Calculated properties

Task: estimate the GGA-PBEsol result for MgCd3S3Se (P3m1) (-2.4% biaxial strain in the (0001) plane).
Answer: energy relative to the unstrained cell 8.258 meV/atom and mean in-plane stress, positive in tension -2.228 GPa

Q: What does PET-OMat-S (machine-learned potential) give for trigonal Sr₂CaO₃ (P3̄m1, No. 164) ((0001)-plane biaxial strain: +0.5%)?
A: The energy relative to the unstrained cell is 0.470 meV/atom and the mean in-plane stress, positive in tension is 0.914 GPa.

Q: What does GGA-PBEsol give for cotunnite HfO₂ (uniaxial [010] strain of -3%, laterally clamped)?
A: The energy relative to the unstrained cell is 10.97 meV/atom and the uniaxial stress, positive in tension is -12.50 GPa.

Q: What does rigid-ion Morse (force field) give for orthorhombic MgZnO₂ (Pmn2₁, No. 31) ((001)-plane biaxial strain: +1.6%)?
A: The energy relative to the unstrained cell is 1.095 meV/atom and the mean in-plane stress, positive in tension is 0.813 GPa.

Q: What does MEAM (force field) give for AlN (R3m) (-0.8% uniaxial strain along [0001])?
A: The energy relative to the unstrained cell is 0.516 meV/atom and the uniaxial stress, positive in tension is -1.993 GPa.

Task: estimate the r²SCAN result for monoclinic MgCu₂SiSeTe₃ (Cm, No. 8) ((001)-plane biaxial strain: +0.75%).
Answer: energy relative to the unstrained cell 0.611 meV/atom and mean in-plane stress, positive in tension 0.495 GPa

Task: estimate the SevenNet-l3i5 (machine-learned potential) result for tetragonal Mg₈Cu₂AlZn (P422, No. 89) (uniaxial strain ε = +0.5% along [001]).
Answer: energy relative to the unstrained cell 0.094 meV/atom and uniaxial stress, positive in tension 0.307 GPa

Task: estimate the GGA-PBEsol result for rhombohedral MgCd₃S₂Se₂ (R3m, No. 160) (biaxially strained by +2% in the (0001) plane, cell otherwise fixed).
Answer: energy relative to the unstrained cell 8.452 meV/atom and mean in-plane stress, positive in tension 3.165 GPa

Task: estimate the GGA-PBEsol result for chalcostibite CuSbS₂ (uniaxial strain ε = +3% along [100]).
Answer: energy relative to the unstrained cell 5.268 meV/atom and uniaxial stress, positive in tension 2.785 GPa

Q: What does mBEEF give for Rb2Li2TeSe (Imma) (+2% uniaxial strain along [001], other dimensions held)?
A: The energy relative to the unstrained cell is 0.885 meV/atom and the uniaxial stress, positive in tension is 0.509 GPa.

Q: What does r²SCAN give for rhombohedral CdHfN₂ (R3̄m, No. 166) ((0001)-plane biaxial strain: +0.8%)?
A: The energy relative to the unstrained cell is 2.267 meV/atom and the mean in-plane stress, positive in tension is 3.543 GPa.

Task: estimate the r²SCAN result for orthorhombic Mg₂C₃ (Pnnm, No. 58) ((001)-plane biaxial strain: -3.6%).
Answer: energy relative to the unstrained cell 20.46 meV/atom and mean in-plane stress, positive in tension -7.107 GPa

Task: estimate the PET-MAD-S 1.6 (machine-learned potential) result for akimotoite (MgSiO₃) (uniaxial strain ε = +0.75% along [11̄00]).
Answer: energy relative to the unstrained cell 0.584 meV/atom and uniaxial stress, positive in tension 2.841 GPa

Q: What does SevenNet-l3i5 (machine-learned potential) give for monoclinic Sn₇C (Pm, No. 6) (under +3.6% shear between [001] and [010])?
A: The energy relative to the unstrained cell is 1.182 meV/atom and the shear stress is 0.340 GPa.

Q: What does MS-B86bl give for InAl2P3 (I-4m2) (+2% biaxial strain in the (001) plane, other dimensions held)?
A: The energy relative to the unstrained cell is 9.464 meV/atom and the mean in-plane stress, positive in tension is 3.302 GPa.

Task: estimate the r²SCAN result for rhombohedral Ga₃Al₂AsSb₄ (R3m, No. 160) (uniaxial strain ε = -2.4% along [0001]).
Answer: energy relative to the unstrained cell 5.344 meV/atom and uniaxial stress, positive in tension -2.549 GPa

Q: What does r²SCAN give for WAlO4 (C2/m) (-0.5% biaxial strain in the (010) plane)?
A: The energy relative to the unstrained cell is 0.819 meV/atom and the mean in-plane stress, positive in tension is -2.685 GPa.

Q: What does GGA-PBEsol give for ilmenite-type MgGeO₃ ((101̄0)-plane biaxial strain: +1.5%)?
A: The energy relative to the unstrained cell is 4.445 meV/atom and the mean in-plane stress, positive in tension is 4.747 GPa.

Task: estimate the SevenNet-l3i5 (machine-learned potential) result for tetragonal Cu₂Co₂PtNi (P4/mmm, No. 123) (biaxially strained by +1% in the (001) plane, cell otherwise fixed).
Answer: energy relative to the unstrained cell 3.492 meV/atom and mean in-plane stress, positive in tension 4.489 GPa

Task: estimate the rVV10 result for monoclinic Zr₃S₃Se₂Te (Cm, No. 8) ((001)-plane biaxial strain: +1.5%).
Answer: energy relative to the unstrained cell 3.839 meV/atom and mean in-plane stress, positive in tension 1.678 GPa

Task: estimate the GFN1-xTB (tight binding) result for tetragonal Ga₄Al₂P₃As₃ (P4̄m2, No. 115) (uniaxial strain ε = +4.5% along [100]).
Answer: energy relative to the unstrained cell 11.19 meV/atom and uniaxial stress, positive in tension 3.493 GPa

Q: What does PET-MAD-S 1.6 (machine-learned potential) give for MgZn2S2Se (I-4m2) (+0.75% shear strain between [110] and [001])?
A: The energy relative to the unstrained cell is 0.145 meV/atom and the shear stress is 0.279 GPa.

Q: What does PET-OMat-S (machine-learned potential) give for triclinic Na₂LiInBr₂Cl₄ (P1, No. 1) (uniaxial strain ε = -0.8% along [100])?
A: The energy relative to the unstrained cell is 0.153 meV/atom and the uniaxial stress, positive in tension is -0.218 GPa.

Task: estimate the r2SCAN+SOC result for tetragonal Cs₂SeF₂Cl₄ (I4/mmm, No. 139) (uniaxial strain ε = +1.5% along [110]).
Answer: energy relative to the unstrained cell 0.265 meV/atom and uniaxial stress, positive in tension 0.196 GPa

Task: estimate the r2SCAN+D4 result for SrGa4O7 (C2/c) (+0.8% uniaxial strain along [001]).
Answer: energy relative to the unstrained cell 0.407 meV/atom and uniaxial stress, positive in tension 1.166 GPa

Task: estimate the MACE-MPA-0 (machine-learned potential) result for orthorhombic CoB (Pnma, No. 62) (biaxially strained by +3% in the (010) plane, cell otherwise fixed).
Answer: energy relative to the unstrained cell 24.06 meV/atom and mean in-plane stress, positive in tension 15.38 GPa

Task: estimate the SevenNet-0 (machine-learned potential) result for tetragonal LaCr₂Si₂C (P4/mmm, No. 123) (uniaxial strain ε = -1% along [001]).
Answer: energy relative to the unstrained cell 0.696 meV/atom and uniaxial stress, positive in tension -1.519 GPa

Task: estimate the vdW-DF3-opt1 result for SiTe2 (Ibam) (+1.5% biaxial strain in the (001) plane, other dimensions held).
Answer: energy relative to the unstrained cell 1.217 meV/atom and mean in-plane stress, positive in tension 0.379 GPa

Q: What does r2SCAN+D3(BJ) give for CdI2-type SiS₂ ((0001)-plane biaxial strain: +3%)?
A: The energy relative to the unstrained cell is 24.45 meV/atom and the mean in-plane stress, positive in tension is 6.812 GPa.

Task: estimate the r2SCAN+rVV10 result for tetragonal BeO (P4₂/mnm, No. 136) ((110)-plane biaxial strain: -2%).
Answer: energy relative to the unstrained cell 10.02 meV/atom and mean in-plane stress, positive in tension -10.67 GPa

Q: What does MS-PBEl give for tetragonal MgZrN₂ (I4₁/amd, No. 141) (biaxially strained by -3% in the (001) plane, cell otherwise fixed)?
A: The energy relative to the unstrained cell is 39.11 meV/atom and the mean in-plane stress, positive in tension is -18.97 GPa.

Task: estimate the r²SCAN result for chalcopyrite MgSiP₂ (under +2.25% shear between [100] and [001]).
Answer: energy relative to the unstrained cell 1.862 meV/atom and shear stress 1.273 GPa